| compound | symmetry | case | functional | remark | result |
|---|---|---|---|---|---|
| gas-phase reaction AlH3 + HF → AlH2F + H2 | - | - | PBE0-D3(BJ) | not checked against measurements; the reactants first form a complex; the barrier from the reactants' complex may be much higher | activation enthalpy at 298 K (one step, from separated reactants) -40.8 kJ/mol; activation entropy at 298 K and 1 bar (one step, from separated reactants) -122 J/(mol K) |
| SiH₃OC(CH₃)(CHC(CH₃)(O)) on the (111) surface of iridium | - | - | RPBE//rev-vdW-DF2 | the same calculation in rev-vdW-DF2 missed its lab check; a lower, chelated state may have been missed | adsorption energy (negative if bound) 0.44 eV; formation energy (against CH4(g), H2O(g), SiH4(g) and H2(g)) 6.64 eV |
| amorphous phase of InGaZnO₄ (3 K/ps quench) | - | O atom (bonded to 1 In and 2 Ga; 2.77 Å from the defect) at an O vacancy holding two H (charge +2; as one H on metal and a hydroxyl; the missing O was bonded to 1 In, 1 Ga and 2 Zn; nearest metals Ga at 1.9 Å, Zn at 2.1 Å, Zn at 2.5 Å, In at 2.6 Å and Ga at 3.5 Å) | LAK on r2SCAN geometries | such values missed their lab check; a learned potential made the glass; includes a lasting rearrangement of the glass | quadrupole coupling C_Q of ¹⁷O 4.59 MHz |
| SiH(NH₂) + NH₂ dissociation channel of the isolated SiH(NH₂)₂ molecule | - | - | CCSD(T)//ωB97X-D3(BJ) | not checked against measurements | bond dissociation energy at 0 K 2.73 eV |
| bare Si(100), with buckled dimers (p(2×2)) | - | surface Si atom (bonded to H and 3 Si; 0.5 Å below the adsorbate-free surface's top heavy atom) beside intact adsorbed SiHMe3, coverage 0.85 per nm² | r2SCAN+rVV10 | - | bond length Si-H 1.69 Å; shortest bond length Si-Si 2.35 Å; longest bond length Si-Si 2.41 Å |
| β-Si3N4(0001) with 6.0 NH2 and 6.0 NH per nm² | - | band of the rock of CH3 bonded to C (the higher in wavenumber of 2 such; 2 modes per cell) at the reacting site after the step N-H* + Hf(MeCp)2Me(OMe) → N-Hf(MeCp)2(OMe)* + CH4, 1.5 nm² cell | r2SCAN+rVV10 | such values missed their lab check in r2SCAN+rVV10; the product may have lower forms | harmonic wavenumber (intensity-weighted mean) 1042 cm-1; harmonic wavenumber with D in place of H 860 cm-1 |
| α-quartz SiO2 | P3221 | interstitial Pt, charge -1, spin 1/2, about C1 symmetry, nucleus: O with 2 Si at 1.62 to 1.63 Å and 1 Pt at 2.34 Å, 2.34 Å from the atom with the most spin | DD-PBE0 on HSE06 geometries | this charge is never the stable one | isotropic ¹⁷O hyperfine coupling a -24.7 MHz; axial ¹⁷O hyperfine coupling b (A∥ = a + 2b) -3.24 MHz; quadrupole coupling eQVzz/h of ¹⁷O -5.49 MHz; net spin on the atom (in its Voronoi cell) 0.028 electrons |
| gas-phase dissociation MeNHNH2⁺ → CH3NHNH⁺ + H | - | parent molecule: methylhydrazine | ωB97M-V//ωB97X-D3(BJ) | not checked against measurements | dissociation energy at 0 K 2.90 eV |
| amorphous In-Ga-Zn oxide (In:Ga:Zn = 3:1:2) | - | Zn atom (bonded to 4 O at 1.95 to 2.10 Å), defect-free, quenched sample 3 | LAK on r2SCAN geometries | such values missed their lab check; a learned potential made the glass | quadrupole coupling C_Q of ⁶⁷Zn 28.5 MHz |
| GaP | No. 216 | Sn substituting for Ga at the Ga-core Lomer edge dislocation, Burgers vector 1/2⟨110⟩, line along ⟨110⟩, glide plane (001), core structure: 5/7 ring, one defect per 15.4 Å of line | HSE06 on r2SCAN geometries | the same calculation in r2SCAN missed its lab check in Si; includes the potential of a charged line, which depends on the cell; the crystal between the cell's cores is strongly sheared | binding energy to the dislocation (positive if they attract, charge +1) 0.96 eV |
| aqueous conversion of [MoF3(OH)3]²⁻ (octahedral, triplet) to [MoOF3(OH)]²⁻ (trigonal bipyramidal, singlet) | - | balanced with H2O(l) | LC-ωPBE-D3(BJ)/SMD//B3LYP-D4 with no outer waters | not checked against measurements; a species may have a lower form | standard Gibbs energy change at 25 °C 60.2 kJ/mol |
| Cl-covered InP(110) at a coverage of 8.2 Cl atoms/nm², starting from the clean surface | - | reaction Cl(g) → Cl(surface), simulation cell with a 1.47 nm² cross-section parallel to the surface | HSE06//r2SCAN+rVV10 | r2SCAN+rVV10 missed its lab check on metals; a rebuilt layer, which a real surface needn't reach | mean reaction energy (from zero up to this coverage) -2.87 eV |
| amorphous In-Ga-Zn oxide (In:Ga:Zn = 3:2:1) | - | O atom (bonded to 1 In, 1 Ga and 1 Zn; 2.28 Å from the defect) at interstitial H (charge -1; as a hydroxyl; nearest metals Zn at 2.6 Å, Ga at 2.6 Å, In at 2.8 Å, Ga at 2.9 Å and Zn at 3.3 Å) | HSE06 on r2SCAN geometries | such values missed their lab check; a learned potential made the glass; metals trap two of the electrons, and in HSE06 such forms are almost never as stable as charge +1; includes a lasting rearrangement of the glass | quadrupole coupling C_Q of ¹⁷O -3.46 MHz |
| isolated Cu(ads) on biaxially strained Mo(110) (ε = −1.5%, compressive) | - | - | r2SCAN+rVV10 | not checked against measurements | hopping diffusion barrier in the easiest direction 0.255 eV |
| pre-reaction complex of the gas-phase protolysis CuI + N₂H₄ → Cu(NH₂NH) + HI | - | singlet state | PW6B95-D3(BJ)//ωB97X-D3(BJ) | not checked against measurements | enthalpy at 298 K relative to the separated reactants -138.6 kJ/mol |
| CuInP₂S₆-type monolayer CuInP₂S₆ | - | -4% biaxial strain, nonpolar reference structure in the polar cell | LDA | not checked against measurements | energy relative to the polar form 57.18 meV per 10-atom cell |
| hydroxylated monoclinic ZrO2(-111), with 4.5 bridging OH per nm² | - | reaction O-H* + Mo(NMe2)4 → O-Mo(NMe2)3* + HNMe2 (Mo(NMe2)4 = tetrakis(dimethylamido)molybdenum), 1.33 nm² cell | rev-vdW-DF2//r2SCAN+rVV10 | r2SCAN+rVV10 missed its lab check on barriers; a lower path may exist; its electronic state is in doubt | transition-state energy (relative to the separated reactants) -0.58 eV |
| reaction Ru(tmm)(CO)3* → Ru(CO)3* + tmm* on Ru(0001) precovered with 1.9 tmm per nm² | - | 1.59 nm² cell, tmm: trimethylenemethane | r2SCAN+rVV10//rev-vdW-DF2 | the same calculation in rev-vdW-DF2 missed its lab check on clean surfaces' barriers; DFT didn't follow the whole path | activation barrier from the adsorbed reactant 1.27 eV; energy of the transition state relative to the gas-phase reactant -2.53 eV |
| aqueous conversion of [Sn(H2PO4)(H2O)4]⁺ (roughly square pyramidal, singlet, ligand bound by 1 phosphoryl O, protonated at phosphoryl O ×2) to [Sn(H2PO4)(H2O)2]⁺ (trigonal pyramidal, singlet, ligand bound by 1 phosphoryl O, protonated at phosphoryl O ×2) | - | balanced by liquid water; ligand, in any protonation state: phosphate | PBE0-D3(BJ)/SMD//B3LYP-D4 with no outer waters | not checked against measurements | standard Gibbs energy change at 25 °C 10.3 kJ/mol |
| monoclinic HfO₂ | No. 14 | osmium atom occupying a hafnium lattice site (OsHf), total magnetization (μB): 1 for q = -1, 0 for q = -2 | r²SCAN | the carrier changes its orbital on the way; the host also self-traps holes; such barriers missed their lab check, and real ones can be far lower | Marcus capture barrier (hole capture at charge -2) 1.95 eV |
| surface reaction SiBr₃N(CH₃)₂_ads → N(CH₃)₂_ads + SiBr₃_ads on tetragonal WSi₂(112), Si termination | - | - | rev-vdW-DF2 | the saddle is mainly another motion than the bond's breaking; further bonds break past the saddle | N-Si distance in the transition state (breaking bond) 1.98 Å; magnitude of the transition state's imaginary frequency (rigid slab) 91 cm-1; net Bader charge on the adsorbate in the transition state -0.62 e; zero-point correction to the forward barrier -0.04 eV |
| monoclinic Ga₂O₃ | - | carbon atom occupying an oxygen lattice site adjacent to the oxygen vacancy (CO–VO), charge +1, spin 1/2, on the O site with 3 Ga at a mean 1.91 Å and the O site with 4 Ga at a mean 2.01 Å, about Cs symmetry, nucleus: C with 3 Ga at 1.91 to 1.94 Å, part of the defect and with the most spin | HSE06 | this charge is never the stable one | isotropic ¹³C hyperfine coupling a 115 MHz; axial ¹³C hyperfine coupling b (A∥ = a + 2b) 68.8 MHz; net spin on the atom (in its Voronoi cell) 0.831 electrons; net s spin on the atom (in its PAW sphere) 0.030 electrons; net p spin on the atom (in its PAW sphere) 0.395 electrons |
| an O vacancy near the interface of amorphous HfO2 on amorphous Al2O3 | - | 0.9 Å into the amorphous Al2O3 from interface 1, total charge +2, reaction: H in the O vacancy + H on a nearby anion → the vacancy + H2 | r²SCAN | one path at one site in one model; not checked against measurements | reverse barrier 2.11 eV |
| loss of Cl⁻ from IrCl₂Br₂ on gas-phase electron attachment to leave neutral IrClBr₂ | - | - | ωB97M-V//ωB97X-D3(BJ) | not checked against measurements; a ground state's spin is unsure | thermochemical threshold energy at 0 K -1.40 eV |
| CH₂NH₂* → CH₂* + NH₂* on Al/Sc-terminated Al₃Sc(111) | - | - | rev-vdW-DF2 | not checked against measurements | reaction energy (each species adsorbed separately) -1.08 eV |
| one HCl molecule on free-standing monolayer h-BN with a triangular nine-atom hole (six B and three N) whose 9 rim atoms each carry one H | - | - | RPBE-D3(0) on r2SCAN+rVV10 geometries | r2SCAN+rVV10 missed its lab check on the few such cases measured; Cl comes free of the sheet; one such state, which may not be the lowest | energy relative to the free gas (dissociated) -0.45 eV |
| LiMg₂Tl | No. 225 | r2SCAN-relaxed structure | r²SCAN | the lattice has imaginary phonons at 295 K in one or more functionals | mean Fermi velocity 8.13 ×10⁵ m/s |
| the gas-phase dissociation CH2SiH3 → SiH2CH2 + H | - | parent molecule: silylmethyl radical | r2SCAN-D4//ωB97X-D3(BJ) | not checked against measurements | bond dissociation energy at 0 K 2.52 eV |
| gas-phase fragmentation of WHCl₄⁺ to Cl⁺ and neutral WHCl₃ | - | - | ωB97M-V//ωB97X-D3(BJ) | not checked against measurements | dissociation energy at 0 K 7.47 eV |
| aqueous-phase scission of the germanium–oxygen bond in GeF₃-OGe(OH)₃ (a molecular model for GeO₂) by H₂O₂ (whose oxygen–oxygen bond stays intact) | - | 1 M etchant, 3 more waters treated explicitly, associative channel | ωB97M-V/C-PCM//B3LYP-D4 | this method missed its lab check; no saddle was found, so a constrained structure stands in for it; in ωB97M-V/SMD it lies below a neighboring minimum, so is no barrier from that side | Gibbs energy of the first transition state relative to the separated reactants (Ge-O forms, 25 °C) 30.5 kJ/mol |
| a-Al₂O₃ with a surface OH coverage of 7.2 per nm² | - | full inhibitor layer of butyl(dimethylamino)dimethylsilane (bound by SiMe2(nBu)(NMe2) + H* → SiC6H15* + C2H7N), A = 1.11 nm², θ = 2.7 molecules nm⁻² | ωB97M-V//r2SCAN+rVV10 | r2SCAN+rVV10 missed its lab check on layers' densities and losses; one patch of a glass that a learned potential made; the slab has a lower form | mean reaction energy per molecule -1.28 eV; reaction energy of putting back the most weakly held molecule -1.33 eV |
| gaseous Co(SiH3)(CO)4 | - | name: tetracarbonyl(silyl)cobalt | binary-encounter-Bethe (BEB) theory on Hartree-Fock orbitals with an ωB97M-V threshold | not checked against measurements; its ionization threshold is unsure; Hartree-Fock's electronic state may differ from DFT's | total electron-impact ionization cross section at 10 eV 0.219 Å²; total electron-impact ionization cross section at 12 eV 0.594 Å²; total electron-impact ionization cross section at 15 eV 1.56 Å²; total electron-impact ionization cross section at 20 eV 3.74 Å²; total electron-impact ionization cross section at 30 eV 8.83 Å²; total electron-impact ionization cross section at 50 eV 13.9 Å² |